formula & method & remark & result \\
\hline
Si$_{2}$H$_{6}$ surface species on a TaSi$_{2}$(10-12) slab with silicon termination & rev-vdW-DF2 & this method missed its lab check on binding energies; an adsorbate has partly split & adsorption free energy in the harmonic approximation at 200 °C and 10 Pa -0.10 eV; adsorption free energy in the harmonic approximation at 300 °C and 10 Pa 0.17 eV; adsorption free energy in the harmonic approximation at 400 °C and 10 Pa 0.44 eV \\
gaseous IrCp(CO)2 & ωB97M-V//PBE0-D3(BJ) & - & ground-state 2S+1 1 \\